compound; space group; functional; result
RbCrV₂O₇; P2/c; r2SCAN+U; "second-order elastic constant C11 63.0 GPa; second-order elastic constant C12 47.8 GPa; second-order elastic constant C13 37.5 GPa; second-order elastic constant C22 188 GPa; second-order elastic constant C23 49.1 GPa; second-order elastic constant C33 226 GPa"
SrCa3Se4; Cmmm; r2SCAN+rVV10; "second-order elastic constant C44 27.5 GPa; second-order elastic constant C55 50.5 GPa; second-order elastic constant C66 27.6 GPa"
Li₄Sr₃Ge₂N₆; C2/m; r2SCAN meta-GGA; "second-order elastic constant C11 164 GPa; second-order elastic constant C12 65.2 GPa; second-order elastic constant C13 60.7 GPa; second-order elastic constant C22 151 GPa; second-order elastic constant C23 46.5 GPa; second-order elastic constant C33 171 GPa"
TaNi₇; P-6m2; r2SCAN meta-GGA; "second-order elastic constant C11 359 GPa; second-order elastic constant C12 182 GPa; second-order elastic constant C13 146 GPa; second-order elastic constant C33 389 GPa; second-order elastic constant C44 66.6 GPa"
V₂Al₅Ge₅; Cmcm; r2SCAN meta-GGA; "second-order elastic constant C11 225 GPa; second-order elastic constant C12 43.7 GPa; second-order elastic constant C13 38.4 GPa; second-order elastic constant C22 215 GPa; second-order elastic constant C23 85.4 GPa; second-order elastic constant C33 176 GPa"
TaTeS; P2₁/m; r2SCAN+rVV10; "second-order elastic constant C11 146 GPa; second-order elastic constant C12 42.8 GPa; second-order elastic constant C13 23.9 GPa; second-order elastic constant C22 104 GPa; second-order elastic constant C23 17.5 GPa; second-order elastic constant C33 35.9 GPa"
BaPd₂SbP; I4/mmm; r2SCAN meta-GGA; "second-order elastic constant C11 140 GPa; second-order elastic constant C12 52.7 GPa; second-order elastic constant C13 47.8 GPa; second-order elastic constant C33 118 GPa; second-order elastic constant C44 46.4 GPa; second-order elastic constant C66 33.0 GPa"
La₃GaSi; P2₁/m; r2SCAN meta-GGA; "second-order elastic constant C11 109 GPa; second-order elastic constant C12 34.0 GPa; second-order elastic constant C13 35.1 GPa; second-order elastic constant C22 95.5 GPa; second-order elastic constant C23 39.8 GPa; second-order elastic constant C33 27.5 GPa"